DFT results

Calculations on PtAuPbBi (space group P3m1) with phonons alone in r2SCAN, at 300 K yield an electronic mean free path ℓ at T = 300 K calculated with r²SCAN of 7.3 nm. Calculations on TlYTe2 (space group R3m) with r2SCAN+rVV10 yield a heat of formation of -1.2 eV atom⁻¹. Calculations on CdCl2·2H2O (space group C2/m) with r2SCAN+D4 yield a heat of formation of -1.2 eV atom⁻¹. With r2SCAN, from the optical spectrum, we obtain for ordered Mg0.6Hg0.4 (space group P4/mbm) an intraband plasma energy ħω_p of 7.46 eV.